Simulation summary

BSE on r2SCAN run on rhombohedral ClNSr2 (R-3m) finished: linear dichroism at the N 1s absorption edge = 1.79 Mb, BSE depth of the lowest-energy N K-edge XAS peak below the CBM = -1.0 eV
BSE on r2SCAN run on InAlN2 (Pna21) finished: linear dichroism at the N 1s absorption edge = 1.49 Mb, BSE depth of the lowest-energy N K-edge XAS peak below the CBM = -1.4 eV
BSE on r2SCAN run on orthorhombic N2SnZn (Pna2_1) finished: linear dichroism at the N 1s absorption edge = 1.73 Mb, BSE depth of the lowest-energy N K-edge XAS peak below the CBM = -2.1 eV
BSE on r2SCAN run on monoclinic F3GaH6N2 (C2/m) finished: linear dichroism at the N 1s absorption edge = 7.84 Mb, BSE depth of the lowest-energy N K-edge XAS peak below the CBM = 0.6 eV
BSE on r2SCAN run on Ba2CaC6O6N6 (R-3) finished: linear dichroism at the N 1s absorption edge = 8.13 Mb, BSE depth of the lowest-energy N K-edge XAS peak below the CBM = 3.0 eV
BSE on r2SCAN run on NH3 (P212121) finished: linear dichroism at the N 1s absorption edge = 2.44 Mb, BSE depth of the lowest-energy N K-edge XAS peak below the CBM = 0.7 eV